compound & space group & method & shortest distance from Se to its first shell of neighbours [Å] & longest distance from Se to its first shell of neighbours [Å] \\
\hline
monoclinic Hg₃HfSe₂Br₆ & P2₁/c & HSE06 hybrid DFT & 2.528 & 2.552 \\
BiSe2 & C2/m & r2SCAN+D3(BJ) & 2.354 & 2.956 \\